- MgV3O9 [C2/c]: r²SCAN shifted to the HSE06 gap absorption coefficient at 589 nm from direct transitions 13 per μm
- Ba7Ir6O19 (barium iridium oxide) [C2/m]: r²SCAN shifted to the HSE06 gap absorption coefficient at 589 nm from direct transitions 35 per μm
- C24H12B2N4S4 [P-1]: r²SCAN+rVV10 shifted to the HSE06 gap absorption coefficient at 589 nm from direct transitions 25 per μm, ideal solar conversion efficiency of a 0.5 micron thick PV cell without phonon-assisted absorption 27.2 %
- CsNpTeSe [R3m]: r²SCAN+rVV10 shifted to the HSE06 gap absorption coefficient at 589 nm from direct transitions 6.0 per μm
- K5AgBi2 intermetallic [R-3m]: r²SCAN+rVV10 shifted to the HSE06 gap absorption coefficient at 589 nm from direct transitions 22 per μm
- K2ReN3 (potassium rhenium nitride) [Cmcm]: r²SCAN shifted to the HSE06 gap absorption coefficient at 589 nm from direct transitions 10 per μm
- Cs2TiSe3 [Cmcm]: r²SCAN+rVV10 shifted to the HSE06 gap absorption coefficient at 589 nm from direct transitions 6.6 per μm
- Na3Np2VN6 (sodium neptunium vanadium nitride) [C2/m]: r²SCAN shifted to the HSE06 gap absorption coefficient at 589 nm from direct transitions 36 per μm
- Rb4P3 (rubidium phosphide) [Cmcm]: r²SCAN+rVV10 shifted to the HSE06 gap absorption coefficient at 589 nm from direct transitions 7.8 per μm, ideal solar conversion efficiency of a 0.5 micron thick PV cell without phonon-assisted absorption 21.4 %
- Cu5MnBr12 (copper manganese bromide) [C2/m]: r²SCAN+U+rVV10 shifted to the HSE06 gap absorption coefficient at 589 nm from direct transitions 20 per μm
- Cs2BaSn2Se4 (cesium barium tin selenide) [C2/m]: r²SCAN+rVV10 shifted to the HSE06 gap absorption coefficient at 589 nm from direct transitions 12 per μm
- V5O12 [C2]: r²SCAN+U shifted to the HSE06 gap absorption coefficient at 589 nm from direct transitions 6.9 per μm
- K2PaV2O7 (potassium protactinium vanadium oxide) [C2/m]: r²SCAN+U shifted to the HSE06 gap absorption coefficient at 589 nm from direct transitions 14 per μm
- BaPbOsO6 (barium lead osmium oxide) [P312]: r²SCAN shifted to the HSE06 gap + SOC absorption coefficient at 589 nm from direct transitions 59 per μm
- Cs2ZrP2 (cesium zirconium phosphide) [Ibam]: r²SCAN+rVV10 shifted to the HSE06 gap absorption coefficient at 589 nm from direct transitions 14 per μm
- KNaPdTe2 (potassium sodium palladium telluride) [Cmc21]: r²SCAN+rVV10 shifted to the HSE06 gap absorption coefficient at 589 nm from direct transitions 20 per μm